{"compound": "Ga2O3 in the amorphous phase", "system": "Ga atom (neighbours O at 1.85, 1.90 and 1.93 Å; H at 1.76 Å; nearest metal Ga at 2.89 Å; 1.75 Å from the defect) at an O vacancy holding one H (charge 0; as H on metal; the missing O was bonded to 3 Ga; nearest metals Ga at 1.7 Å, Ga at 1.8 Å, Ga at 2.1 Å, Ga at 3.4 Å and Ga at 3.4 Å)", "method": "HSE06 on r2SCAN geometries", "remark": "not checked against measurements; a learned potential made the glass; this method's Ga and In couplings were 30 to 70% too small in two measured radicals; the isotropic part lacks core polarization; this form is never the stable one in HSE06", "isotropic ⁶⁹Ga hyperfine coupling [MHz]": 483, "principal ⁶⁹Ga hyperfine value (smallest in size) [MHz]": 457, "principal ⁶⁹Ga hyperfine value (middle in size) [MHz]": 459, "principal ⁶⁹Ga hyperfine value (largest in size) [MHz]": 535}
{"compound": "amorphous In-Ga-O with In:Ga = 1:1", "system": "Ga atom (neighbours O at 1.84, 1.88, 1.90 and 2.08 Å; nearest metal Ga at 2.85 Å; 2.0 Å from the defect) at an O vacancy (charge +1; the missing O was bonded to 1 In and 2 Ga; nearest metals Ga at 1.7 Å, Ga at 2.0 Å, In at 2.3 Å, In at 3.5 Å and In at 3.5 Å)", "method": "HSE06 on r2SCAN geometries", "remark": "not checked against measurements; a learned potential made the glass; this method's Ga and In couplings were 30 to 70% too small in two measured radicals; the isotropic part lacks core polarization; this form is never the stable one in HSE06", "isotropic ⁶⁹Ga hyperfine coupling [MHz]": 785, "principal ⁶⁹Ga hyperfine value (smallest in size) [MHz]": 748, "principal ⁶⁹Ga hyperfine value (middle in size) [MHz]": 750, "principal ⁶⁹Ga hyperfine value (largest in size) [MHz]": 855}
{"compound": "amorphous Ga-Zn-O with Ga:Zn = 1:5", "system": "Ga atom (neighbours O at 1.80, 1.83 and 1.84 Å; nearest metal Zn at 2.88 Å; 1.89 Å from the defect) at an O vacancy (charge +1; the missing O was bonded to 2 Ga and 1 Zn; nearest metals Ga at 1.6 Å, Ga at 1.9 Å, Zn at 2.2 Å, Zn at 3.0 Å and Zn at 3.4 Å)", "method": "LAK on r2SCAN geometries", "remark": "not checked against measurements; a learned potential made the glass; the structure isn't a minimum in HSE06; the isotropic part lacks core polarization; this form is never the stable one in HSE06", "isotropic ⁶⁹Ga hyperfine coupling [MHz]": 236, "principal ⁶⁹Ga hyperfine value (smallest in size) [MHz]": 201, "principal ⁶⁹Ga hyperfine value (middle in size) [MHz]": 205, "principal ⁶⁹Ga hyperfine value (largest in size) [MHz]": 303}
{"compound": "amorphous In-Ga-O with In:Ga = 1:5", "system": "Ga atom (neighbours O at 1.83, 1.84, 1.85 and 1.87 Å; H at 2.13 Å; nearest metal Ga at 2.78 Å; 2.13 Å from the defect) at interstitial H (charge 0; as H on metal; nearest metals Ga at 2.1 Å, Ga at 2.2 Å, Ga at 2.9 Å, Ga at 2.9 Å and In at 3.1 Å)", "method": "HSE06 on r2SCAN geometries", "remark": "a learned potential made the glass; the structure isn't a minimum in HSE06; this method's Ga and In couplings were 30 to 70% too small in two measured radicals; the isotropic part lacks core polarization; this form is never the stable one in HSE06", "isotropic ⁶⁹Ga hyperfine coupling [MHz]": -101, "principal ⁶⁹Ga hyperfine value (smallest in size) [MHz]": -93.0, "principal ⁶⁹Ga hyperfine value (middle in size) [MHz]": -103, "principal ⁶⁹Ga hyperfine value (largest in size) [MHz]": -107}
{"compound": "amorphous Ga-Zn-O with Ga:Zn = 5:1", "system": "Ga atom (neighbours O at 1.90, 1.90, 1.94, 1.95 and 2.00 Å; nearest metal Ga at 2.98 Å; 4.97 Å from the defect) at an O vacancy (charge +1; the missing O was bonded to 1 Ga and 2 Zn; nearest metals Ga at 1.9 Å, Zn at 2.3 Å, Zn at 2.5 Å, Ga at 3.3 Å and Ga at 3.5 Å)", "method": "DFT (r2SCAN)", "remark": "not checked against measurements; a learned potential made the glass; this method's Ga and In couplings were 30 to 70% too small in two measured radicals; the isotropic part lacks core polarization; this form is never the stable one in HSE06", "isotropic ⁶⁹Ga hyperfine coupling [MHz]": 80.0, "principal ⁶⁹Ga hyperfine value (smallest in size) [MHz]": 77.6, "principal ⁶⁹Ga hyperfine value (middle in size) [MHz]": 77.9, "principal ⁶⁹Ga hyperfine value (largest in size) [MHz]": 84.5}
{"compound": "low-density amorphous structure of InGaZnO4 at 5.24 grams per cubic centimetre", "system": "Ga atom (neighbours O at 1.81, 1.82 and 1.85 Å; nearest metal Zn at 3.05 Å; 1.92 Å from the defect) at an O vacancy (charge +1; the missing O was bonded to 2 Ga and 2 Zn; nearest metals Ga at 1.7 Å, Ga at 1.9 Å, Zn at 2.5 Å, Zn at 3.3 Å and Zn at 3.7 Å)", "method": "LAK on r2SCAN geometries", "remark": "not checked against measurements; a learned potential made the glass; the isotropic part lacks core polarization; this form is never the stable one in HSE06", "isotropic ⁶⁹Ga hyperfine coupling [MHz]": 538, "principal ⁶⁹Ga hyperfine value (smallest in size) [MHz]": 495, "principal ⁶⁹Ga hyperfine value (middle in size) [MHz]": 498, "principal ⁶⁹Ga hyperfine value (largest in size) [MHz]": 620}
{"compound": "amorphous In-Ga oxide (In:Ga = 1:2)", "system": "Ga atom (neighbours O at 1.79, 1.84, 1.86 and 1.94 Å; nearest metal Ga at 2.83 Å; 4.41 Å from the defect) at an O vacancy (charge +1; the missing O was bonded to 2 In and 2 Ga; nearest metals Ga at 1.7 Å, In at 2.0 Å, In at 2.4 Å, Ga at 2.5 Å and Ga at 3.4 Å)", "method": "DFT (r2SCAN)", "remark": "not checked against measurements; a learned potential made the glass; this method's Ga and In couplings were 30 to 70% too small in two measured radicals; the isotropic part lacks core polarization; this form is never the stable one in HSE06", "isotropic ⁶⁹Ga hyperfine coupling [MHz]": 56.3, "principal ⁶⁹Ga hyperfine value (smallest in size) [MHz]": 53.9, "principal ⁶⁹Ga hyperfine value (middle in size) [MHz]": 54.0, "principal ⁶⁹Ga hyperfine value (largest in size) [MHz]": 60.9}
{"compound": "amorphous Ga-Zn-O with Ga:Zn = 1:2", "system": "Ga atom (neighbours O at 1.81, 1.83, 1.86 and 1.87 Å; nearest metal Zn at 2.82 Å; 4.49 Å from the defect) at an O vacancy (charge +1; the missing O was bonded to 4 Zn; nearest metals Zn at 1.8 Å, Zn at 2.2 Å, Zn at 2.2 Å, Zn at 2.5 Å and Zn at 3.3 Å)", "method": "LAK on r2SCAN geometries", "remark": "not checked against measurements; a learned potential made the glass; it may ionize in a larger cell; the isotropic part lacks core polarization; this form is never the stable one in HSE06", "isotropic ⁶⁹Ga hyperfine coupling [MHz]": 90.0, "principal ⁶⁹Ga hyperfine value (smallest in size) [MHz]": 88.0, "principal ⁶⁹Ga hyperfine value (middle in size) [MHz]": 88.0, "principal ⁶⁹Ga hyperfine value (largest in size) [MHz]": 95.0}
{"compound": "non-crystalline In–Ga–Zn oxide with [In]:[Ga]:[Zn] = 1:4:1", "system": "Ga atom (neighbours O at 1.79, 1.83 and 1.89 Å; H at 1.65 Å; nearest metal Ga at 3.17 Å; 1.65 Å from the defect) at an O vacancy holding one H (charge 0; as H on metal; the missing O was bonded to 2 Ga and 1 Zn; nearest metals Ga at 1.7 Å, Ga at 2.0 Å, Zn at 2.2 Å, Ga at 3.3 Å and Ga at 3.3 Å)", "method": "HSE06 on r2SCAN geometries", "remark": "not checked against measurements; a learned potential made the glass; it may ionize in a larger cell; this method's Ga and In couplings were 30 to 70% too small in two measured radicals; the isotropic part lacks core polarization; this form is never the stable one in HSE06", "isotropic ⁶⁹Ga hyperfine coupling [MHz]": 720, "principal ⁶⁹Ga hyperfine value (smallest in size) [MHz]": 683, "principal ⁶⁹Ga hyperfine value (middle in size) [MHz]": 685, "principal ⁶⁹Ga hyperfine value (largest in size) [MHz]": 792}
{"compound": "amorphous In-Ga-Zn oxide (In:Ga:Zn = 3:1:1)", "system": "Ga atom (neighbours O at 1.80, 1.85 and 1.85 Å; nearest metal In at 3.02 Å; 1.98 Å from the defect) at an O vacancy (charge +1; the missing O was bonded to 3 In and 1 Ga; nearest metals In at 1.9 Å, Ga at 2.0 Å, In at 2.7 Å, In at 2.7 Å and In at 3.6 Å)", "method": "HSE06 on r2SCAN geometries", "remark": "not checked against measurements; a learned potential made the glass; this method's Ga and In couplings were 30 to 70% too small in two measured radicals; the isotropic part lacks core polarization; this form is never the stable one in HSE06", "isotropic ⁶⁹Ga hyperfine coupling [MHz]": 431, "principal ⁶⁹Ga hyperfine value (smallest in size) [MHz]": 394, "principal ⁶⁹Ga hyperfine value (middle in size) [MHz]": 399, "principal ⁶⁹Ga hyperfine value (largest in size) [MHz]": 502}
{"compound": "non-crystalline In–Ga–Zn oxide with [In]:[Ga]:[Zn] = 1:3:6", "system": "Ga atom (neighbours O at 1.82, 1.83, 1.90 and 1.91 Å; nearest metal Zn at 2.70 Å; 5.14 Å from the defect) at an O vacancy (charge +1; the missing O was bonded to 1 In and 2 Zn; nearest metals In at 2.0 Å, Zn at 2.5 Å, Zn at 2.9 Å, Zn at 2.9 Å and Zn at 3.0 Å)", "method": "LAK on r2SCAN geometries", "remark": "not checked against measurements; a learned potential made the glass; it may ionize in a larger cell; the isotropic part lacks core polarization; this form is never the stable one in HSE06", "isotropic ⁶⁹Ga hyperfine coupling [MHz]": 49.9, "principal ⁶⁹Ga hyperfine value (smallest in size) [MHz]": 47.5, "principal ⁶⁹Ga hyperfine value (middle in size) [MHz]": 47.9, "principal ⁶⁹Ga hyperfine value (largest in size) [MHz]": 54.3}
{"compound": "amorphous Ga-Zn oxide (Ga:Zn = 1:1)", "system": "Ga atom (neighbours O at 1.83, 1.84 and 1.96 Å; nearest metal Zn at 3.01 Å; 1.69 Å from the defect) with the most spin in its sphere at an O vacancy (charge +1; the missing O was bonded to 1 Ga and 2 Zn; nearest metals Ga at 1.7 Å, Zn at 2.0 Å, Zn at 2.1 Å, Zn at 2.9 Å and Zn at 3.8 Å)", "method": "HSE06 on r2SCAN geometries", "remark": "not checked against measurements; a learned potential made the glass; this method's Ga and In couplings were 30 to 70% too small in two measured radicals; the isotropic part lacks core polarization; this form is never the stable one in HSE06", "isotropic ⁶⁹Ga hyperfine coupling [MHz]": 2324, "principal ⁶⁹Ga hyperfine value (smallest in size) [MHz]": 2246, "principal ⁶⁹Ga hyperfine value (middle in size) [MHz]": 2248, "principal ⁶⁹Ga hyperfine value (largest in size) [MHz]": 2476}
{"compound": "amorphous Ga-Zn-O with Ga:Zn = 2:1", "system": "Ga atom (neighbours O at 1.86, 1.87, 1.91 and 2.11 Å; nearest metal Ga at 2.65 Å; 4.86 Å from the defect) at an O vacancy holding one H (charge 0; as H on metal; the missing O was bonded to 2 Ga and 2 Zn; nearest metals Zn at 1.7 Å, Ga at 2.1 Å, Zn at 2.4 Å, Ga at 2.5 Å and Ga at 3.5 Å)", "method": "DFT (r2SCAN)", "remark": "not checked against measurements; a learned potential made the glass; this method's Ga and In couplings were 30 to 70% too small in two measured radicals; the isotropic part lacks core polarization; this form is never the stable one in HSE06", "isotropic ⁶⁹Ga hyperfine coupling [MHz]": 848, "principal ⁶⁹Ga hyperfine value (smallest in size) [MHz]": 818, "principal ⁶⁹Ga hyperfine value (middle in size) [MHz]": 827, "principal ⁶⁹Ga hyperfine value (largest in size) [MHz]": 900}
{"compound": "amorphous In-Ga-Zn oxide (In:Ga:Zn = 1:3:2)", "system": "Ga atom (neighbours O at 1.88, 1.92, 1.93 and 1.96 Å; nearest metal Ga at 2.87 Å; 1.7 Å from the defect) at an O vacancy (charge +1; the missing O was bonded to 2 Ga and 1 Zn; nearest metals Ga at 1.7 Å, Ga at 1.7 Å, Zn at 2.6 Å, Ga at 3.3 Å and Zn at 3.5 Å)", "method": "DFT (r2SCAN)", "remark": "not checked against measurements; a learned potential made the glass; this method's Ga and In couplings were 30 to 70% too small in two measured radicals; the isotropic part lacks core polarization; this form is never the stable one in HSE06", "isotropic ⁶⁹Ga hyperfine coupling [MHz]": 329, "principal ⁶⁹Ga hyperfine value (smallest in size) [MHz]": 308, "principal ⁶⁹Ga hyperfine value (middle in size) [MHz]": 312, "principal ⁶⁹Ga hyperfine value (largest in size) [MHz]": 367}
{"compound": "amorphous In-Ga-Zn oxide (In:Ga:Zn = 2:1:2)", "system": "Ga atom (neighbours O at 1.83, 1.90 and 1.91 Å; nearest metal Zn at 2.86 Å; 1.88 Å from the defect) with the most spin in its sphere at an O vacancy (charge +1; the missing O was bonded to 1 In and 2 Ga; nearest metals Ga at 1.7 Å, Ga at 1.9 Å, In at 2.6 Å, Ga at 3.1 Å and Zn at 3.4 Å)", "method": "LAK on r2SCAN geometries", "remark": "not checked against measurements; a learned potential made the glass; the isotropic part lacks core polarization; this form is never the stable one in HSE06", "isotropic ⁶⁹Ga hyperfine coupling [MHz]": 1105, "principal ⁶⁹Ga hyperfine value (smallest in size) [MHz]": 1042, "principal ⁶⁹Ga hyperfine value (middle in size) [MHz]": 1047, "principal ⁶⁹Ga hyperfine value (largest in size) [MHz]": 1226}
{"compound": "non-crystalline In–Ga–Zn oxide with [In]:[Ga]:[Zn] = 1:2:1", "system": "Ga atom (neighbours O at 1.81, 1.84, 1.85 and 1.87 Å; nearest metal Zn at 3.07 Å; 2.66 Å from the defect) at interstitial H (charge 0; as H on metal; nearest metals Ga at 1.7 Å, Ga at 2.7 Å, In at 2.9 Å, Ga at 3.0 Å and Ga at 3.1 Å)", "method": "DFT (r2SCAN)", "remark": "a learned potential made the glass; this method's Ga and In couplings were 30 to 70% too small in two measured radicals; the isotropic part lacks core polarization; this form is never the stable one in HSE06", "isotropic ⁶⁹Ga hyperfine coupling [MHz]": -31.0, "principal ⁶⁹Ga hyperfine value (smallest in size) [MHz]": -28.7, "principal ⁶⁹Ga hyperfine value (middle in size) [MHz]": -31.7, "principal ⁶⁹Ga hyperfine value (largest in size) [MHz]": -32.5}
{"compound": "non-crystalline In–Ga–Zn oxide with [In]:[Ga]:[Zn] = 4:1:1", "system": "Ga atom (neighbours O at 1.82, 1.83 and 1.88 Å; nearest metal Ga at 2.98 Å; 2.65 Å from the defect) with the most spin in its sphere at an O vacancy holding one H (charge 0; as H on metal; the missing O was bonded to 3 In and 1 Ga; nearest metals In at 2.1 Å, In at 2.4 Å, Ga at 2.6 Å, In at 3.0 Å and In at 3.0 Å)", "method": "DFT (r2SCAN)", "remark": "not checked against measurements; a learned potential made the glass; this method's Ga and In couplings were 30 to 70% too small in two measured radicals; the isotropic part lacks core polarization; this form is never the stable one in HSE06", "isotropic ⁶⁹Ga hyperfine coupling [MHz]": 1815, "principal ⁶⁹Ga hyperfine value (smallest in size) [MHz]": 1739, "principal ⁶⁹Ga hyperfine value (middle in size) [MHz]": 1741, "principal ⁶⁹Ga hyperfine value (largest in size) [MHz]": 1966}
{"compound": "non-crystalline In–Ga–Zn oxide with [In]:[Ga]:[Zn] = 1:1:4", "system": "Ga atom (neighbours O at 1.83, 1.83 and 1.87 Å; nearest metal Zn at 2.88 Å; 1.66 Å from the defect) with the most spin in its sphere at an O vacancy (charge +1; the missing O was bonded to 1 Ga and 2 Zn; nearest metals Ga at 1.7 Å, Zn at 1.9 Å, Zn at 2.8 Å, Ga at 3.3 Å and Zn at 3.4 Å)", "method": "HSE06 on r2SCAN geometries", "remark": "not checked against measurements; a learned potential made the glass; this method's Ga and In couplings were 30 to 70% too small in two measured radicals; the isotropic part lacks core polarization; this form is never the stable one in HSE06", "isotropic ⁶⁹Ga hyperfine coupling [MHz]": 1305, "principal ⁶⁹Ga hyperfine value (smallest in size) [MHz]": 1237, "principal ⁶⁹Ga hyperfine value (middle in size) [MHz]": 1239, "principal ⁶⁹Ga hyperfine value (largest in size) [MHz]": 1437}
{"compound": "non-crystalline In–Ga–Zn oxide with [In]:[Ga]:[Zn] = 1:1:2", "system": "Ga atom (neighbours O at 1.83, 1.84, 1.87 and 1.95 Å; nearest metal Zn at 2.81 Å; 4.54 Å from the defect) at an O vacancy (charge +1; the missing O was bonded to 1 In, 1 Ga and 2 Zn; nearest metals Ga at 1.9 Å, Zn at 1.9 Å, In at 2.1 Å, Zn at 2.4 Å and In at 3.3 Å)", "method": "HSE06 on r2SCAN geometries", "remark": "not checked against measurements; a learned potential made the glass; it may ionize in a larger cell; this method's Ga and In couplings were 30 to 70% too small in two measured radicals; the isotropic part lacks core polarization; this form is never the stable one in HSE06", "isotropic ⁶⁹Ga hyperfine coupling [MHz]": 100, "principal ⁶⁹Ga hyperfine value (smallest in size) [MHz]": 97.0, "principal ⁶⁹Ga hyperfine value (middle in size) [MHz]": 97.0, "principal ⁶⁹Ga hyperfine value (largest in size) [MHz]": 105}
{"compound": "non-crystalline In–Ga–Zn oxide with [In]:[Ga]:[Zn] = 3:2:1", "system": "Ga atom (neighbours O at 1.83 and 1.83 Å; H at 1.76 Å; nearest metal Zn at 2.81 Å; 1.76 Å from the defect) with the most spin in its sphere at an O vacancy holding one H (charge 0; as H on metal; the missing O was bonded to 2 In and 1 Ga; nearest metals Ga at 1.9 Å, In at 2.0 Å, In at 2.3 Å, Ga at 3.3 Å and Zn at 3.4 Å)", "method": "DFT (r2SCAN)", "remark": "not checked against measurements; a learned potential made the glass; it may ionize in a larger cell; this method's Ga and In couplings were 30 to 70% too small in two measured radicals; the isotropic part lacks core polarization; this form is never the stable one in HSE06", "isotropic ⁶⁹Ga hyperfine coupling [MHz]": 3009, "principal ⁶⁹Ga hyperfine value (smallest in size) [MHz]": 2933, "principal ⁶⁹Ga hyperfine value (middle in size) [MHz]": 2940, "principal ⁶⁹Ga hyperfine value (largest in size) [MHz]": 3155}